Calculated properties

We ran r²SCAN on LaMgRu [P-62m] and found that its number of electrons in occupied 5d states per La atom is 2.4, its La 5d-band center vs. E$_{F}$ (occupied states) is -1.91 eV, its number of electrons in occupied 4f states per La atom is 0.2, its La 4f-band center vs. E$_{F}$ (occupied states) is -1.13 eV, its number of electrons in occupied 4d states per Ru atom is 7.8 and its Ru 4d-band center vs. E$_{F}$ (occupied states) is -1.35 eV.